{"compound": "LuOF", "space_group": "Pnma", "method": "B1WC", "theoretical smallest direct gap [eV]": 6.771}
{"compound": "zinc-blende ZnS", "space_group": "F-43m", "method": "HSE06", "theoretical band gap [eV]": 3.40, "measured": "band gap = 3.6 eV (β, 0 K)"}